formula  space group  case  method  result
Fe2Pd8Sn  C2/m  -  DFT (r2SCAN)  Fermi-level density of states 0.51 per eV per atom
tetragonal TlCu2Se2  I4/mmm, No. 139  -  DFT (r2SCAN)  mean Bader basin volume V_Bader of Tl 28.5 Å3; mean Bader basin volume V_Bader of Cu 12.9 Å3; mean Bader basin volume V_Bader of Se 26.1 Å3
RbNaSiS3  P-1  -  r2SCAN+rVV10  convex hull distance ΔE_hull 10 meV per atom; atomisation energy per atom 3.91 eV per atom; density 2.52 g/cm3
MgNbOsGa  F-43m  189Os Mössbauer spectrum  DFT (r2SCAN)  osmium isomer shift δIS (rel. to Ir-189 source) -0.33 mm/s; Os quadrupole coupling constant 0.00 mm/s
Ag4MnTe4  I-42m  -  r2SCAN+rVV10  NN Ag–Te separation 2.72 angstrom; NN Mn–Te separation 2.77 angstrom
TaNi2Se3  P21/m  -  r2SCAN+rVV10  Fermi-level density of states g(EF) in the presence of SOC 0.48 per eV per atom
trigonal Pb3Mg3(TeO6)(PO4)2  P321, No. 150  -  DFT (r2SCAN)  n-type DOS effective mass 0.53 m_e; electron effective density of states (Nc) at 300 K 9.8e+18 cm^-3; energy separation to the next conduction band 1.23 eV; valence-band hole effective mass 2.9 m_e; hole DOS effective mass 3.8 m_e; VB effective density of states at 300 K 1.9e+20 cm^-3
trigonal TiVI6  P-31m, No. 162  -  r2SCAN+U+rVV10  electron effective mass in the ab plane 5.2 m_e; effective mass of electrons along the crystallographic c axis 1.3 m_e
Ru2Pt3  R-3m  -  DFT (r2SCAN)  nearest-neighbour spacing d(Ru–Ru) 2.58 angstrom; nearest-neighbour spacing d(Pt–Pt) 2.72 angstrom
hexagonal Y5Ir19P12  P-62m, No. 189  -  DFT (r2SCAN)  NN Ir–P separation 2.25 angstrom; NN Y–P separation 2.95 angstrom
tetragonal WRu2Pt  P4/mmm, No. 123  -  DFT (r2SCAN)  real dielectric function ε1(633 nm) -5.6; dielectric loss factor ε″ at 633 nm wavelength 51
monoclinic Rb2CuI3  C2/c, No. 15  -  r2SCAN+rVV10  electric field gradient Vzz at Rb 2.52 ×10²¹ V/m²; EFG asymmetry (Rb) 0.44; magnitude of CQ(Rb) 8.14 MHz; highest NQR transition frequency for Rb 4.20 MHz; electric field gradient Vzz at Cu 8.49 ×10²¹ V/m²; EFG asymmetry (Cu) 0.08
monoclinic Ba4Nb25O40  P2/m, No. 10  -  DFT (r2SCAN)  Fermi-level density of states 0.17 per eV per atom
K2AgAuF6  I4/mmm  -  DFT (r2SCAN)  theoretical E_gap 0.29 eV
hexagonal Y3Rh2PdIn3  P-62m, No. 189  -  DFT (r2SCAN)  G 32.1 GPa; modulus of elasticity 87.1 GPa; Poisson ratio (ν) 0.36; density 8.00 g/cm3; B 103 GPa; universal elastic anisotropy index 0.71
monoclinic MnVF4  P2_1/c, No. 14  -  r2SCAN+U  K/μ 3.28; longitudinal wave speed cL 5.97 km/s; vt 2.78 km/s; mean sound speed 3.13 km/s; TD 398 K; minimal lattice thermal conductivity (k_min) 1.2 W/mK
SrCa2PdO5  Immm  -  DFT (r2SCAN)  stiffness coefficient c11 326 GPa; stiffness coefficient c12 30.7 GPa; stiffness coefficient c13 55.0 GPa; stiffness coefficient c22 233 GPa; stiffness coefficient c23 82.6 GPa; stiffness coefficient c33 265 GPa
Sr3Mg4Ga4  Immm  -  DFT (r2SCAN)  optical absorption per unit volume of a small spherical particle in water between 400 and 700 nm 15 μm²/μm³; optical absorption per unit volume of a small spherical particle in water between 700 and 1350 nm 6.9 μm²/μm³
tetragonal KFe2S2  I4/mmm, No. 139  -  DFT (r2SCAN)  convex hull distance ΔE_hull 30 meV per atom; atomisation energy per atom 4.04 eV per atom; density 3.70 g/cm3
monoclinic Li4Ni3Cr3Te2O16  Cm, No. 8  -  r2SCAN+U  magnetic moment 0.05 Bohr magnetons per atom
orthorhombic GaSF  Pmn2_1, No. 31  -  hybrid DFT (HSE06)  theoretical E_gap 4.79 eV
RhF6  Pnma  -  r2SCAN+rVV10  volume 12.8 A^3/atom
rhombohedral Sc2InS  R3m, No. 160  -  DFT (r2SCAN)  Fermi-level density of states 0.46 per eV per atom
trigonal MgZrTeO6  P-31c, No. 163  -  DFT (r2SCAN)  volume 12.0 A^3/atom